Formula  Space group  Theory  Volume per atom [Å3/atom]
monoclinic InAl3P3As  Pm  GFN1-xTB (tight binding)  23
tetragonal MnNi2Ga  P4/mmm  PBEsol  12